DFT results

wurtzite GaN doped with Zn on 18.8% of cation sites and charge-compensated by vacancies on 6.25% of the N sites, stress-free, one quasi-random Ga39Zn9N45 cell, uniform polarization reversal through the layered hexagonal structure | HSE06 on r2SCAN+rVV10 geometries (remark: not checked against measurements) | activation barrier for ferroelectric switching: 359.5 meV per formula unit
Pca2₁ HfO2 with 3.12% Ba on cation sites, compensated by vacancies on 1.56% of O sites, (111) film at -1% biaxial strain, one quasi-random Hf31BaO63 cell, uniform polarization reversal with the polar and spacer layers swapping roles | PBEsol (remark: not checked against measurements; the saddle didn't fully converge) | activation barrier for ferroelectric switching: 77.0 meV per formula unit
polar orthorhombic (Pca21) HfO2 with Sr on 3.12% of the cation sites and compensating vacancies on 1.56% of the O sites, (111) film at -2% biaxial strain, one quasi-random Hf31SrO63 cell, uniform polarization reversal with oxygen crossing the cation planes, through Pbcm | r2SCAN+rVV10 (remark: not checked against measurements) | activation barrier for ferroelectric switching: 144.0 meV per formula unit | E_reversed − E_initial (dopants fixed in place): -1.7 meV per formula unit | half the switched polarization along c: 63.8 μC cm⁻² | out-of-plane component of the spontaneous polarization (P_s): 38.0 μC cm⁻²
polar Pca2₁ phase of Hf0.5Zr0.5O2 with 6.25 cat.% Ge, (111) film at -2% biaxial strain, one quasi-random Hf15Zr15Ge2O64 cell, uniform polarization reversal with the polar and spacer layers swapping roles | LDA (remark: not checked against measurements) | activation barrier for ferroelectric switching: 20.2 meV per formula unit | E_reversed − E_initial (dopants fixed in place): -0.3 meV per formula unit | half the switched polarization along c: 52.8 μC cm⁻²
Pca2₁ ZrO2 with 18.8% Fe on cation sites, compensated by vacancies on 4.69% of O sites, stress-free, one quasi-random Zr26Fe6O61 cell, uniform polarization reversal through the tetragonal structure | HSE06 on r2SCAN+rVV10 geometries (remark: not checked against measurements; includes an atom's hop to another site; probably an upper bound; an electronic state is unsure) | activation barrier for ferroelectric switching: 17.1 meV per formula unit
Pca2₁ HfO2 with 3.12% Ni on cation sites, compensated by vacancies on 1.56% of O sites, stress-free, one quasi-random Hf31NiO63 cell, lowest unconstrained path found for polarization reversal in 32 formula units | r2SCAN (remark: not checked against measurements) | activation barrier for ferroelectric switching: 62.0 meV per formula unit
polar orthorhombic (Pca21) Hf0.5Zr0.5O2 with Y on 12.5% of the cation sites and Nb on 12.5% of the cation sites, stress-free, one quasi-random Hf12Zr12Y4Nb4O64 cell, uniform polarization reversal through the tetragonal structure | r2SCAN (remark: not checked against measurements) | activation barrier for ferroelectric switching: 31.1 meV per formula unit | E_reversed − E_initial (dopants fixed in place): -4.1 meV per formula unit | half the switched polarization along c: 50.2 μC cm⁻²
polar orthorhombic (Pca21) ZrO2, (111) film at +2% biaxial strain, lowest unconstrained path found for polarization reversal in 32 formula units | HSE06 on r2SCAN+rVV10 geometries (remark: not checked against measurements) | activation barrier for ferroelectric switching: 24.2 meV per formula unit
Pca2₁ Hf0.5Zr0.5O2 with 6.25% Sm on cation sites, compensated by vacancies on 1.56% of O sites, stress-free, one quasi-random Hf15Zr15Sm2O63 cell, uniform polarization reversal with the polar and spacer layers swapping roles | PBEsol (remark: not checked against measurements) | activation barrier for ferroelectric switching: 46.3 meV per formula unit | E_reversed − E_initial (dopants fixed in place): 20.0 meV per formula unit | half the switched polarization along c: 48.3 μC cm⁻²
polar orthorhombic (Pca21) HfO2, (001) film at +1% biaxial strain, uniform polarization reversal with the polar and spacer layers swapping roles | RPA@r2SCAN on r2SCAN+rVV10 geometries (remark: not checked against measurements; the band's highest image may be no saddle) | activation barrier for ferroelectric switching: 93.4 meV per formula unit
polar Pca2₁ phase of HfO2 with 9.38 cat.% Ce, stress-free, one quasi-random Hf29Ce3O64 cell, uniform polarization reversal with the polar and spacer layers swapping roles | PBEsol (remark: not checked against measurements; another path to the same state is lower) | activation barrier for ferroelectric switching: 77.2 meV per formula unit
orthorhombic Pca2₁ Hf0.25Zr0.75O2, stress-free, one quasi-random Zr24Hf8O64 cell, uniform polarization reversal with oxygen crossing the cation planes, through Pbcm | r2SCAN (remark: not checked against measurements) | activation barrier for ferroelectric switching: 152.0 meV per formula unit | half the switched polarization along c: 68.2 μC cm⁻²